DFT results

[optPBE-vdW] PdNiZn5 in P4/mmm, Al on the Zn site (14-fold site), substitution level 1/20: DOS near EF (about ±0.4 eV) = 0.363 states/eV per atom
[BEEF-vdW] HfGaAl in P4/nmm: DOS near EF (about ±0.4 eV) = 0.411 states/eV per atom
[optB88-vdW] Y3Pd2 in R-3, Hf substituting for Y (10-fold site), 1 in 18: DOS near EF (about ±0.4 eV) = 1.024 states/eV per atom
[DFT-HSE06] Zr3SnN in Cmcm, Ge on the Sn site, substitution level 1/6: DOS near EF (about ±0.4 eV) = 0.366 states/eV per atom